First-principles data

formula; case; theory; remark; result
a-HfO₂ slab with 6.7 surface OH per nm²; "reaction C4H11O3Si* + H2O → Si(nBu)(OH)3 + OH* at a full inhibitor layer of butyltrihydroxysilane (bound by Si(nBu)(OH)3 + OH* → SiC4H11O3* + H2O; 4.2 per nm²), surface cell area 1.19 nm², p = 10 Pa"; transition-state theory on r2SCAN+rVV10; "this method missed its lab check on layers' densities and losses; one patch of a glass that a learned potential made; the reference surface relaxed to a lower form"; "Arrhenius activation energy of desorption of the gaseous product (250 °C) 1.33 eV; log10 of the prefactor of desorption of the gaseous product in s⁻¹ (250 °C) 21.1; log10 of the rate constant of desorption of the gaseous product in s⁻¹ (250 °C) 8.4"
a-Si₃N₄ surface at coverages of 4.3 nm⁻² for F and 4.3 nm⁻² for NH; reaction N-H* + RuCp2 → N-Ru(C5H5)* + CpH (RuCp2 = bis(cyclopentadienyl)ruthenium), surface cell area 1.16 nm², p = 10 Pa; transition-state theory on ωB97M-V//r2SCAN+rVV10; "not checked against measurements; its edge-sharing tetrahedra may be unusually reactive; one patch of a glass that a learned potential made; the slab has a lower form"; "Arrhenius activation energy of desorption of the gaseous product (250 °C) 1.57 eV; log10 of the rate constant of desorption of the gaseous product in s⁻¹ (250 °C) 4.1"
Si(100)-2×1 fully covered by H–Si–Si–OH dimers with the same orientation along the row; reaction Ru(dmbd)(CO)3 → Ru(dmbd)(CO)2* + CO (Ru(dmbd)(CO)3 = tricarbonyl(2,3-dimethylbutadiene)ruthenium), surface cell area 1.18 nm², p = 10 Pa; transition-state theory on ωB97M-V//r2SCAN+rVV10; "not checked against measurements; with estimated vibrations"; "Arrhenius activation energy of desorption of the gaseous product (250 °C) 0.05 eV; log10 of the rate constant of desorption of the gaseous product in s⁻¹ (250 °C) 12.9"
amorphous Al2O3 with 7.2 OH per nm², carrying the product of O-H* + MoCp2H2 → O-MoH2(C5H5)* + CpH; reaction MoH2(C5H5)* + H2 → MoH3* + CpH, surface cell area 1.11 nm², p = 10 Pa; transition-state theory on optB88-vdW//r2SCAN+rVV10; "not checked against measurements; one patch of a glass that a learned potential made; the slab has a lower form"; "Arrhenius activation energy of desorption of the gaseous product (250 °C) 2.51 eV; log10 of the rate constant of desorption of the gaseous product in s⁻¹ (250 °C) -5.5"